Calculated properties

crystal  space group  case  theory  remark  result
gas-phase oxidative addition Rh(MeCp) + SiH2Cl2 → Rh(SiH2Cl)(MeCp)Cl  -  -  ωB97X-D3(BJ)  -  singlet TS entropy with respect to the isolated reactants (step 2 of 2, 298 K, 1 bar) -193.6 J/(mol K); ZPE contribution to ΔH‡ referenced to infinitely separated reactants (singlet channel, step 2 of 2) 3.7 kJ mol⁻¹
gas-phase reaction SiCl3OC(CH3)(CHC(CH3)(O)) → CH3CCC(CH3)O + SiCl3OH  -  -  rev-vdW-DF2//PBE0-D3(BJ)  the same calculation in ωB97M-V missed its lab check on main-group barriers  enthalpy barrier at 298 K for one step 286.2 kJ mol⁻¹
water attack facilitated by H3PO4(aq) on the SiN_x model cluster Si(NHSiH3)(NH2)2-NHSiH3 with rupture of the Si–N bond  -  microsolvated by 3 extra waters, 1 mol/L etchant, associative route  ωB97M-V/C-PCM//B3LYP-D4  this method missed its lab check  Gibbs free energy of the fourth intermediate (adduct) relative to the separated reactants at 25 °C 13.2 kJ mol⁻¹; Gibbs free energy of the fifth intermediate (adduct) relative to the separated reactants at 25 °C -11.3 kJ mol⁻¹; ΔG(isolated reactants → TS6) at 25 °C with the Si-N bond breaking in TS6 -9.4 kJ mol⁻¹; Gibbs energy ΔG of the post-reactive complex relative to the reactants at infinite separation (25 °C) -45.2 kJ mol⁻¹
gaseous SiI(OMe)2  -  name: iododimethoxosilicon  ωB97M-V//ωB97X-D3(BJ)  not checked against measurements  vertical ionization energy 7.73 eV; IE_ad 6.45 eV; EA_v 1.33 eV; adiabatic electron affinity EA_ad 2.50 eV; vertical detachment energy of the anion 3.18 eV
tetragonal BaTiO3  P4mm  interstitial P, with the pure elements as reservoirs  rev-vdW-DF2 with HSE06 band edges  the perfect host is probably unstable at 0 K; a lower state may be missing; an unsure finite-size correction; not checked against measurements  defect formation energy at mid-gap 0.98 eV; favoured charge state with the Fermi energy at the middle of the band gap 5 e
Al lattice-matched in-plane to an Rh(110) substrate  -  3 ML  r2SCAN+rVV10  the slab's magnetism may be an artefact  work function (WF) 4.31 eV; min. distance, first deposited layer to substrate rhodium atoms 2.52 Å; q_Bader per atom (first layer) 1.81 e; layer-resolved Hirshfeld spin moment per atom of the top layer, absolute value 0.00 μ_B
the gas-phase dissociative ionization e⁻ + InH3(SMe2) → InH2(SMe2) + H⁺ + 2 e⁻  -  -  CCSD(T)//ωB97X-D3(BJ)  not checked against measurements  thermochemical onset at 0 K 16.73 eV
reaction AlH(acac)* → Al(acac)* + H* on Al/Ni-terminated NiAl(110)  -  acac: acetylacetonate  r2SCAN+rVV10//rev-vdW-DF2  this method puts whole depositions too far uphill  ΔE_rxn (species adsorbed separately) -0.10 eV
CdPdCa  Pnma, #62  r²SCAN meta-GGA geometry, axes labelled c, a, b from longest to shortest  LAK  -  Sharvin conductance per unit area through the (001) plane 0.475 ×10¹⁵ S/m²; Sharvin conductance per unit area through the (100) plane 0.448 ×10¹⁵ S/m²; Sharvin conductance per unit area through the (010) plane 0.484 ×10¹⁵ S/m²; Sharvin conductance per unit area through the (110) plane 0.517 ×10¹⁵ S/m²; Sharvin conductance per unit area through the (101) plane 0.454 ×10¹⁵ S/m²; Sharvin conductance per unit area through the (011) plane 0.502 ×10¹⁵ S/m²
single Al interstitial in a-C:H with 36% H content  -  in the 0 charge state, mean over the most stable site of each cell  r2SCAN+rVV10 on r2SCAN geometries  not checked against measurements; the glass is a bond-switching model; the glass settled further in some cells; an electronic state is unsure  solution energy relative to bulk Al 1.26 eV; formation energy with μ_Al set to the energy of an isolated Al atom -2.48 eV
selenium–gold neutral-atom pair in isolation  -  lowest of the calculated electronic states  scalar-relativistic r2SCAN  -  HOMO energy at 0.8 Å -3.18 eV; HOMO energy at 0.9 Å -5.72 eV; HOMO energy at 1 Å -6.04 eV; HOMO energy at 1.1 Å -5.65 eV; HOMO energy at 1.2 Å -5.42 eV; HOMO energy at 1.3 Å -5.28 eV
hafnium disilicide  Cmcm, #63  substitutional Si on the Hf sublattice paired with a single Hf vacancy  RPBE  the same calculation in r2SCAN missed its lab check on diffusion in compounds  effective energy of formation of the defect at 300 °C, stoichiometric crystal 2.01 eV